indium zinc oxide (amorphous, 1 In per 5 Zn), O atom (bonded to 1 In and 3 Zn; 3.77 Å from the defect) at interstitial H (charge +1; as a hydroxyl; nearest metals Zn at 2.4 Å, In at 2.8 Å, Zn at 2.8 Å, Zn at 2.8 Å and In at 2.9 Å) by r²SCAN (remark: not checked against measurements; a learned potential made the glass; includes a lasting rearrangement of the glass; without the cell's charged background, about 0.2 eV higher per unit of positive charge; with the core hole its sign may differ) -> O 1s binding energy shift in the initial-state approximation, relative to the O mean in the pristine film -0.06 eV, O 1s binding energy shift in the initial-state approximation, relative to the same atom without the defect -0.01 eV
cubic molybdenum (Mo) (Im-3m), oxygen interstitial defect (O_i), energetically favored site, oxygen surrounded by 6 Mo, supplied by H2O decomposition giving off H2 by r2SCAN+rVV10 on rescaled r2SCAN geometries (remark: the same calculation in r2SCAN missed its lab check on heats of solution) -> solution energy E_sol excluding zero-point energy 2.19 eV, energy of dissolution (r2SCAN ZPVE included) 1.94 eV
Ru(0001), with a full layer of H in fcc hollows, surface Ru atom (bonded to 3 H and 9 Ru, and to Cl of the adsorbate; 0.1 Å above the adsorbate-free surface's top heavy atom; one of 3 alike) beside adsorbed atomic Cl, coverage 0.99 per nm² by r2SCAN+rVV10 -> min. Ru-H bond distance 1.87 Å, longest Ru-H bond distance 1.88 Å, shortest Ru–Ru bond 2.63 Å, longest Ru–Ru bond length 2.74 Å, length of the Ru-Cl bond to the adsorbed species 2.51 Å
O vacancy near the interface of Hf0.5Zr0.5O2/SiO2 on the (001) surface of Si, 0.9 Å into the amorphous Hf0.5Zr0.5O2 from interface 3, the second interface of SiO2 with Hf0.5Zr0.5O2, at a site bonded to 1 Si + 2 Zr by TASK (remark: one site in one model; one charge is only metastable; the glass itself may hold the carrier; includes a wider rearrangement of the stack; not converged with the cell's size; a lower structure may be missing; the same calculation in HSE06 missed its lab check) -> +2/+1 CTL with respect to the VBM of Si 1.43 eV
the gas-phase reaction MoO2Br2 + SiH(OSiH3)3 → MoO2(Si(OSiH3)3)Br + HBr, second reactant: a molecular model of a hydride; surface modeled: silica by transition-state theory with Eckart tunneling on r2SCAN-D4//ωB97X-D3(BJ) (remark: not checked against measurements; another of the model's groups binds in the highest saddle, which may lie too low) -> log10 of the high-pressure-limit rate constant (cm³ molecule⁻¹ s⁻¹) at 100 °C -37.8, log10 of the high-pressure-limit rate constant (cm³ molecule⁻¹ s⁻¹) at 200 °C -33.2, log10 of the high-pressure-limit rate constant (cm³ molecule⁻¹ s⁻¹) at 300 °C -30.2, log10 of the high-pressure-limit rate constant (cm³ molecule⁻¹ s⁻¹) at 400 °C -28.0
(100)-oriented Cu2O carrying 5.6 OH/nm² in bridge sites (simulating copper's native oxide) relative to methyl-capped amorphous SiO2 carrying 2.8 Si-CH3 and 1.4 residual OH per nm² (simulating SiOCH), initial uptake of bis(ethylcyclopentadienyl)ruthenium after the inhibitor aniline (100 Pa; a full layer wherever it stays), at 10 Pa precursor by transition-state theory on HSE06-D3(BJ)//r2SCAN+rVV10 (no better than guessing on published processes) (remark: r2SCAN+rVV10 missed its lab check on sticking probabilities; first steps on ideal surfaces, not a film's selectivity; one patch of a glass that a learned potential made; the slab may have a lower form; this approach missed its lab check on selectivity; uptake on SiOCH is rough; uptake on oxidised Cu is rough) -> log10 of the uptake rate on oxidised Cu over that on SiOCH at 250 °C -16.0, log10 of the uptake rate on oxidised Cu over that on SiOCH at 350 °C -14.1
4H-SiC (P63mc), vacancy of C, on the quasi-cubic site of C, net spin 0 μB at charge 0 and 1 μB at charge -1 by HISS + one-dimensional multiphonon theory with HSE06 coupling (remark: one charge is never the lowest (negative U); the carrier changes its orbital on the way; from an extrapolated curve; such values missed their lab check badly, and real capture can be far faster) -> electron capture cross section by direct multiphonon emission at 300 K for the defect in charge state 0 1.3e-16 cm²
the gas-phase dissociative electron attachment e⁻ + VH3 → VH2 + H⁻ by ωB97M-V//ωB97X-D3(BJ) (remark: not checked against measurements) -> thermochemical onset at 0 K 1.44 eV